* tetragonal P42/nmc ZrO2 with Mg and W substituting 3.12% and 3.12% of the cations, respectively, 0 GPa, Zr30MgWO64 quasirandom supercell, single configuration: HSE06 (remark: not checked against measurements; the tetragonal cell is distorted, and is tetragonal only on average) calculated energy band gap (counting any defect levels) 4.7 eV
* one W atom on free-standing monolayer 1H-WS2 with a vacancy of one W and all its six S neighbours, at the transition state for passing through: r²SCAN+rVV10 normal distance to the central plane of the 2D layer 0.31 Å, QB(W) 0.35 e, local magnetic moment on the W atom from Hirshfeld partitioning 1.56 μB, net spin moment 0 μB, shortest W-W distance 2.89 Å, E_def(sheet) 1.49 eV
* In2O3 in the amorphous state, In atom (bonded to 5 O; 2.83 Å from the defect) at an O vacancy (charge +2; the missing O was bonded to 4 In; nearest metals In at 2.5 Å, In at 2.6 Å, In at 2.6 Å, In at 2.8 Å and In at 3.3 Å): r²SCAN (remark: not checked against measurements; a learned potential made the glass; without the cell's charged background, about 0.2 eV higher per unit of positive charge; with the core hole its sign may differ) initial-state In 1s binding energy relative to the average for indium in the defect-free film 0.28 eV, initial-state In 1s core-level binding energy shift relative to the same atom in the defect-free structure 0.07 eV
* pristine (-111) facet of m-ZrO2, O atom (in ClMoO2; bonded to Mo, and to Zr of the surface; one of 2 alike) of the adsorbed product of the step MoO2Cl2 → MoO2Cl* + Cl*, adsorbed at a surface density of 0.75 × 10¹⁴ per cm²: r²SCAN on r²SCAN+rVV10 geometries (remark: the product may have lower forms) atoms-in-molecules (AIM) charge on O in the ground state -0.98 e, final-state Bader charge of O, including the core-hole charge -0.65 e, gain in QTAIM electron population of the adsorbate due to the core hole (exaggerates the charge transfer) 0.37, initial-state ΔBE(O 1s) range across like atoms (max − min) 0.30 eV
* stack of amorphous SiO2 between W(110) electrodes with 1.8 extra O atoms/nm², at interface 2: PBEsol (remark: one small model of the interface; the same calculation in HSE06 failed its lab check) metal/oxide electron barrier height 2.19 eV
* 4H-SiC, vacant C site, 4H polytype, charge +1, spin 1/2, on the quasi-cubic site of C, about Cs symmetry, nucleus: Si with 4 C at 1.88 to 1.90 Å, 3.03 Å from the atom with the most spin, mean of 2 alike: PBEsol on HSE06 geometries Voronoi atomic spin population ρ 0.011 electrons
* interstitial H in a stack of amorphous HfO2 and amorphous SiO2 between TiN(001) electrodes with 1.7 more O per nm², 3.2 Å inside the electrode from interface 1 (with the amorphous HfO2), 8.6×10¹³ per cm²: LAK (remark: one site in one model) Bader charge on H -0.42 e
* gaseous ZrOF⁻, singlet, anion of: fluorooxozirconium: B2GP-PLYP-D3(BJ)//ωB97X-D3(BJ) ΔE(singlet → triplet) excluding zero-point energy 0.55 eV
* the reaction CH2CH* + O* → C2H2* + OH* on Cu(111): rev-vdW-DF2 (remark: this method missed its lab check) ΔE‡ from the separately adsorbed reactants 0.85 eV
* free-standing (110)-oriented film of polar orthorhombic HfO2 (Pmn21, 2 cation layers thick), 3.4 x 5.1 x 3.8 Å reference cell for hkl, uncovered surfaces: PBEsol on r²SCAN+rVV10 geometries (remark: not checked against measurements) surface energy γ (mean of both faces) 1.3 J/m², ΔE vs. bulk monoclinic (P21/c) 1068.6 meV per cation, E(parent bulk) − E(monoclinic P21/c bulk) 115.1 meV per cation, size of the vacuum-level shift from one face to the other 0.00 eV
* Mg-doped polar orthorhombic ZrO2 (Pca2₁) with Mg on 3.12% of cation sites and charge-compensating vacancies on 1.56% of O sites, film orientation (001), biaxial strain +3%, one Zr31MgO63 SQS, switching path: uniform, via Pbcm, oxygen through the cation planes: r²SCAN+rVV10 volume per cation site at the transition state 34.16 Å3, calculated energy band gap (at the transition state) 3.3 eV
* gaseous SiCl3(NCO), name: trichloro(isocyanato)silane: ωB97X-D3(BJ) distance from central Si to ligand Cl 2.021 Å, Si–N distance 1.686 Å, ∠Cl–Si–Cl 109 degrees, Cl-Si-N bond angle (min.) 109 degrees, largest Cl–Si–N bond angle 110 degrees
* a-InGaZnO (In:Ga:Zn = 5:1:3), In atom (neighbours O at 2.15, 2.17, 2.30, 2.32 and 2.45 Å; nearest metal Zn at 3.15 Å; 2.11 Å from the defect) with the most spin in its sphere at an O vacancy (charge +1; the missing O was bonded to 2 In, 1 Ga and 1 Zn; nearest metals In at 2.1 Å, Zn at 2.3 Å, In at 2.6 Å, In at 3.2 Å and Ga at 3.2 Å): HSE06 on r²SCAN geometries (remark: a learned potential made the glass; it may ionize in a larger cell; this form is never the stable one in HSE06) site-projected s spin magnetisation (PAW sphere) 0.156 electrons, p-orbital spin population in the atom's PAW sphere 0.071 electrons, local d spin magnetization in the PAW sphere 0.004 electrons
* gas-phase dissociative ionization e⁻ + BH2(OEt) → BH2 + OEt⁺ (rearranged) + 2 e⁻: r²SCAN-D4//ωB97X-D3(BJ) (remark: not checked against measurements) thermodynamic threshold energy at 0 K 12.10 eV
* interstitial O atom at the asymmetrical (3 -4 0)/(2 -11 10) boundary of a Σ75 (52.2°) bicrystal of CsCl-type RuAl, ML-potential energy ranking 2 of 127 (1 = lowest energy), solute loading 0.75 atoms per nm²: PBEsol (remark: not checked against measurements; it moved off that site as it relaxed) segregation energy E_seg referenced to the lowest-energy site in bulk RuAl (negative = favorable) -1.89 eV
* CH3NH2 adsorbed on Ru(0001): RPBE//rev-vdW-DF2 (remark: the same calculation in rev-vdW-DF2 missed its lab check) binding energy to the surface (negative if bound) -0.63 eV, E_f [CH4(g)/NH3(g)/H2(g) reference] 0.53 eV